Computed values

Formula & Space group & System & Theory & Result \\
\hline
strontium gallate & C2 & - & r2SCAN meta-GGA & minimum optical phonon frequency ω_min at the Γ point (imaginary modes negative) 59.72 1/cm; average high-frequency dielectric constant 3.171; zero-frequency electronic refractive index (directional average) 1.781 \\
CaMg₂Ni₂ & I4/mmm & - & HSE06 hybrid DFT & minimum optical phonon frequency ω_min at the Γ point (imaginary modes negative) 125.0 1/cm \\
HP1-SiS2 & P21/c & - & rVV10 & minimum optical phonon frequency ω_min at the Γ point (imaginary modes negative) 80.10 1/cm \\
Hf₄ZnSnC₂ & P-6m2 & - & GGA-PBEsol & minimum optical phonon frequency ω_min at the Γ point (imaginary modes negative) 45.69 1/cm; ab-plane electron-phonon resistivity at 300 K 17.16 μΩ-cm; ρc (phonon-limited, 300 K) 206.3 μΩ-cm; electron-phonon mass enhancement parameter λ 0.459; average distance an electron travels between collisions at 300 K 10.09 nm \\
BaCu₂TiO₃Se & P1 & - & GGA-PBEsol & minimum optical phonon frequency ω_min at the Γ point (imaginary modes negative) 78.94 1/cm; average high-frequency dielectric constant 6.625; zero-frequency electronic refractive index (directional average) 2.574 \\
SC16 GaAs & Pa-3 & +1% uniaxial strain along [001] & r2SCAN meta-GGA & minimum optical phonon frequency ω_min at the Γ point (imaginary modes negative) 71.25 1/cm \\
BiAg2GaS4 & I-4 & - & HSE06 hybrid DFT & minimum optical phonon frequency ω_min at the Γ point (imaginary modes negative) 29.18 1/cm \\
Pd₂AuCu₃ & P4/mmm & - & MACE-MPA-0 (machine-learned potential) & minimum optical phonon frequency ω_min at the Γ point (imaginary modes negative) 84.63 1/cm \\
AuBO₂ & Fmmm & - & r2SCAN meta-GGA & minimum optical phonon frequency ω_min at the Γ point (imaginary modes negative) 82.28 1/cm \\
stannite Cu2ZnGeSe4 & I-42m & -2% biaxial strain in the (001) plane & GGA-PBEsol & minimum optical phonon frequency ω_min at the Γ point (imaginary modes negative) 58.62 1/cm \\
Ga₅PN₃Sb & R3m & - & GGA-PBEsol & minimum optical phonon frequency ω_min at the Γ point (imaginary modes negative) 29.20 1/cm \\
BaPt₂Au₄ & I4/mmm & - & HSE06 hybrid DFT & minimum optical phonon frequency ω_min at the Γ point (imaginary modes negative) 44.73 1/cm \\
SnSb₂S₂Te₂ & R3m & +0.8% uniaxial strain along [1-100] & rVV10 & minimum optical phonon frequency ω_min at the Γ point (imaginary modes negative) 17.51 1/cm \\
silver tetracyanoborate & P-43m & +2.25% uniaxial strain along [111], other dimensions held & GGA-PBEsol & minimum optical phonon frequency ω_min at the Γ point (imaginary modes negative) 66.00 1/cm; average high-frequency dielectric constant 2.574; zero-frequency electronic refractive index (directional average) 1.605; Δn (ne − no) 0.012 \\
indium(II) telluride-II & - & -1% uniaxial strain along [111] & r2SCAN meta-GGA & minimum optical phonon frequency ω_min at the Γ point (imaginary modes negative) 82.04 1/cm \\
Al6P5As & P-4m2 & +0.8% uniaxial strain along [001] & r2SCAN meta-GGA & minimum optical phonon frequency ω_min at the Γ point (imaginary modes negative) 83.14 1/cm; Tr(κL)/3 at 300 K 55.75 W/mK; phonon thermal conductivity κph in the plane normal to c at 300 K 65.12 W/mK; lattice thermal conductivity parallel to c (300 K) 37.02 W/mK; lattice thermal conductivity (κxx + κyy + κzz)/3 at 300 K with one isotope per element 55.75 W/mK \\
AuGaO₂ & R-3m & - & MACE-MPA-0 (machine-learned potential) & minimum optical phonon frequency ω_min at the Γ point (imaginary modes negative) 88.40 1/cm \\
Sr₆Ca₂N₄Se & R3m & +1.6% biaxial strain in the (0001) plane & GGA-PBEsol & minimum optical phonon frequency ω_min at the Γ point (imaginary modes negative) 59.98 1/cm \\
Ag₂CuTaTe₄ & P-42m & - & r2SCAN meta-GGA & minimum optical phonon frequency ω_min at the Γ point (imaginary modes negative) 39.38 1/cm; Tr(κL)/3 at 300 K 2.748 W/mK; phonon thermal conductivity κph in the plane normal to c at 300 K 2.465 W/mK; lattice thermal conductivity parallel to c (300 K) 3.312 W/mK; lattice thermal conductivity (κxx + κyy + κzz)/3 at 300 K with one isotope per element 2.761 W/mK \\
YIn₄P₅ & I-4m2 & - & r2SCAN meta-GGA & minimum optical phonon frequency ω_min at the Γ point (imaginary modes negative) 37.46 1/cm \\
ordered Mg₀.₇₅Cd₀.₂₅Ge₂ & R-3m & - & MACE-MPA-0 (machine-learned potential) & minimum optical phonon frequency ω_min at the Γ point (imaginary modes negative) 38.53 1/cm \\
B₄P₃Sb & P3m1 & - & BEEF-vdW & minimum optical phonon frequency ω_min at the Γ point (imaginary modes negative) 106.1 1/cm \\
ordered FrNaTe₀.₇₅Se₀.₂₅ & I4mm & +1% uniaxial strain along [110] & HISS & minimum optical phonon frequency ω_min at the Γ point (imaginary modes negative) 27.60 1/cm \\
Ga₃NPSb & P3m1 & +0.75% shear strain between [0001] and [11-20] & r2SCAN meta-GGA & minimum optical phonon frequency ω_min at the Γ point (imaginary modes negative) 49.63 1/cm \\
CaLa₂TiO₆ & R-3 & - & r2SCAN meta-GGA & minimum optical phonon frequency ω_min at the Γ point (imaginary modes negative) 50.25 1/cm \\
Au₂CuSn & Pm & - & GGA-PBEsol & minimum optical phonon frequency ω_min at the Γ point (imaginary modes negative) 36.16 1/cm \\
OsPdP & F-43m & on the lattice of OsPdAs & HSE06 hybrid DFT & minimum optical phonon frequency ω_min at the Γ point (imaginary modes negative) 185.9 1/cm \\
ordered Si₀.₅Ge₀.₁₂₅Sn₀.₃₇₅ & R3m & -1% biaxial strain in the (0001) plane & r2SCAN meta-GGA & minimum optical phonon frequency ω_min at the Γ point (imaginary modes negative) 36.56 1/cm \\
Sn₅Ge₄Pb₃ & P3m1 & - & GGA-PBEsol & minimum optical phonon frequency ω_min at the Γ point (imaginary modes negative) 17.89 1/cm \\
InAsO₂ & R-3m & - & HSE06 hybrid DFT & minimum optical phonon frequency ω_min at the Γ point (imaginary modes negative) -162.7 1/cm \\
CdGa₂Te₂Se₂ & C2 & - & HSE06 hybrid DFT & minimum optical phonon frequency ω_min at the Γ point (imaginary modes negative) 53.96 1/cm \\
PdCuSc2 & Fm-3m & - & DFT-LDA & minimum optical phonon frequency ω_min at the Γ point (imaginary modes negative) 81.09 1/cm \\